Calculated properties

Compound & Case & Theory & Remark & Result \\
\hline
reaction Ir(EtCp)(chd)* → Ir(EtCp)* + chd* on Ir(211) precovered with 1.6 (EtCp) per nm² & 1.82 nm² cell, chd: 1,3-cyclohexadiene & optB88-vdW//rev-vdW-DF2 & the same calculation in rev-vdW-DF2 missed its lab check on clean surfaces' barriers; an adsorbate's ring lies on the surface, and has nearly left its metal & activation barrier from the adsorbed reactant 0.72 eV \\
atomic Ni adsorbed on Ni-terminated δ-Ni2Si(100) (axes b < a < c) precovered with 15.3 Si per nm² & supercell area of 1.05 nm² & rev-vdW-DF2 & - & net Bader charge on the adsorbate -0.34 e; work function change on adsorption -0.01 eV; highest harmonic wavenumber of the adsorbate 217 cm-1 \\
low quartz SiO$_2$(10$\bar{1}$0) with 7.6 vicinal silanols per square nanometre & etch step (*O)SiF3 + H2O(g) → *OH + SiF3(OH)(g) (H2O breaking the last Si-O back bond; once the site has reacted with 2 HF), cell area 1.31 nm² & r²SCAN+rVV10 & - & highest occupied level of the slab (after the step, with any gaseous product gone, relative to vacuum) -8.55 eV; lowest unoccupied level of the slab (after the step, with any gaseous product gone, relative to vacuum) -2.23 eV; change in the cell's outward dipole (after the step, with any gaseous product gone, from the surface before the step) -0.04 e Å \\
amorphous MgSiO3 & reaction Mg-O + H2 → Mg-H + H-O of one molecule with one Mg-O bond, at one 2.21 Å bond picked as typical, with the attacked Mg bonded to 5 O, and the leaving O to 2 Si and 1 Mg at angles of 90° and 120° to the bond & r²SCAN+rVV10 & a learned potential made the glass & calculated gap of the cell at Γ (before the molecule comes) 4.24 eV; calculated gap of the cell at Γ (with the molecule beside it, before it reacts) 4.15 eV; calculated gap of the cell at Γ (in the product) 4.16 eV \\
aqueous Si-Si bond oxidation by H$_2$O$_2$ with added HF in the SiH(SiH$_3$)F-SiH$_3$ cluster used to model silicon & 1 mol dm⁻³ preassociated etchant, 3 further water molecules treated explicitly, oxidation in more than one elementary step & ωB97M-V/SMD//B3LYP-D4 & this method missed its lab check; in ωB97M-V/SMD it lies below a neighboring minimum, so is no barrier from that side & Gibbs energy of the first transition state relative to the separated reactants (Si-O forms and H transfer, 25 °C) 40.8 kJ/mol \\
polar orthorhombic ZrO$_2$ (space group Pca2_1) with 6.25% of the cations replaced by Al and 3.12% of the anions replaced by Cl & fully relaxed, one Zr$_{30}$Al$_2$O$_{62}$Cl$_2$ SQS, lowest unconstrained polarization switching pathway found for 32 f.u. & HSE06 on r²SCAN+rVV10 geometries & - & calculated band gap (at the transition state) 5.33 eV \\
GaAs & zinc–hydrogen complex (Zn$_{\mathrm{Ga}}$–H$_{\mathrm{i}}$), ground-state structure at each charge state q & DFT (r2SCAN) & - & lowest principal value of the elastic dipole (positive if it expands the crystal) (charge 0) 3.7 eV; middle principal value of the elastic dipole (positive if it expands the crystal) (charge 0) 3.7 eV; highest principal value of the elastic dipole (positive if it expands the crystal) (charge 0) 5.5 eV \\
subsurface interstitial N under the Ru(10-11) surface & the most weakly bound atom of an adsorbed layer of 10.6 N atoms/nm² (7 per cell), with the others left on the surface, most stable site up to 2.15 Å deep & BEEF-vdW on rescaled rev-vdW-DF2 geometries & the same calculation in rev-vdW-DF2 missed its lab check on pure metals; reference state: metastable, as a structure with two adatoms bonded lies lower & energy relative to N on the surface 0.19 eV \\